Compound	Space group	System	observed	Functional	Remark	Surface energy [J/m²]
GaAgNBr	R3m	(11-20) surface, 8.3 Å film	-	DFT-PBEsol	-	0.4
MoTiN2	P-6m2	(11-20) surface, 8.6 Å film	-	DFT-PBE	-	2.5
Li3As	P6/mmm	(11-20) surface, 4.5 Å film	-	PET-OMAD-S+D3(BJ) (machine-learned potential)	-	0.7
BeGeAs2	R3m	(11-20) surface, 7.6 Å film	-	PET-OMAD-S (machine-learned potential)	-	0.8
m-ZrO2	-	(010) surface, 5.2 Å film	ZrO2 (monoclinic, P21/c): mean surface energy = 3.4 J/m² (surface enthalpy, anhydrous surface, averaged over facets, calorimetry on nanoparticles)	SevenNet-l3i5 (machine-learned potential)	-	2.0
CuLi2O2	Immm	(010) surface, 7.4 Å film	-	DFT-PBE	doubtful: it includes the strain energy of another functional's geometry	0.6
B2 AlFe	-	(110) surface, 4.0 Å film	-	PET-OMat-S (machine-learned potential)	-	1.7
Ga2PAs	R3m	(11-20) surface, 5.8 Å film	-	PET-OMat-S (machine-learned potential)	-	0.7
Al3As2Sb	P3m1	(11-20) surface, 8.3 Å film	-	DFT-r2SCAN	-	0.7
chalcopyrite AlAgSe2	-	(110) surface, 8.5 Å film	-	DFT-PBEsol	doubtful: it includes the strain energy of another functional's geometry	0.4
Al2Sc3N5	I4/mmm	(110) surface, 6.5 Å film	-	DFT-PBEsol	-	1.2
YCu	Pm-3m	(110) surface, 7.3 Å film	-	DFT-r2SCAN	-	1.2
Ga3AsSb2	Imm2	(100) surface, 8.4 Å film	-	PET-MAD-S 1.6 (machine-learned potential)	-	0.6
Al3P2As	Imm2	(100) surface, 3.9 Å film	-	SevenNet-0 (machine-learned potential)	-	0.6
Hg2CdSTe2	P3m1	(11-20) surface, 9.1 Å film	-	Stillinger-Weber (force field)	-	0.5
karrooite (Ti2MgO5)	Cmcm	(001) surface, 15.2 Å film	-	DFT-PBE	-	1.1
CuPt-ordered Ga2AsSb	R3m	(11-20) surface, 6.3 Å film	-	DFT-PBEsol	-	0.6
NaAlGe	P4/nmm	(100) surface, 8.4 Å film	-	DFT-PBE	-	0.5
rutile VO2	-	(001) surface, 5.4 Å film	-	revPBE	doubtful: it includes the strain energy of another functional's geometry	0.8
zinc-blende ZnS	F-43m	(110) surface, 7.7 Å film	-	DFT-PBE	-	0.4
Pt4GeSi	C2/m	(010) surface, 4.0 Å film	-	DFT-r2SCAN	doubtful: it includes the strain energy of another functional's geometry	1.6
beta-NaFeO2-type InLiSe2	-	(010) surface, 12.6 Å film	-	DFT-PBEsol	-	0.4
InTiZrN	P-6m2	(11-20) surface, 4.8 Å film	-	DFT-r2SCAN	doubtful: it includes the strain energy of another functional's geometry	1.7
Hg2SeTe	P3m1	(11-20) surface, 9.1 Å film	-	DFT-PBE	-	0.1
In3AsP2	P4mm	(110) surface, 5.6 Å film	-	DFT-PBE	-	0.3
AlGa3N4	Cm	(010) surface, 4.7 Å film	-	MACE-MPA-0+D3(BJ) (machine-learned potential)	-	2.2
Ge2N2O	Cmc21	(010) surface, 11.6 Å film	-	PBE+D3	doubtful: it includes the strain energy of another functional's geometry	1.6
NbLaO4	I41/a	(001) surface, 5.9 Å film	-	DFT-PBE	-	0.6
FeNiB	Ima2	(010) surface, 5.0 Å film	-	DFT-PBEsol	-	3.2
SnS	Pnma	(110) surface, 7.5 Å film	-	PET-OMAD-S (machine-learned potential)	-	0.4
Ni2LaSi	R-3m	(11-20) surface, 8.0 Å film	-	DFT-r2SCAN	-	1.5
Cd4SeTe3	R3m	(11-20) surface, 9.2 Å film	-	DFT-PBE	-	0.2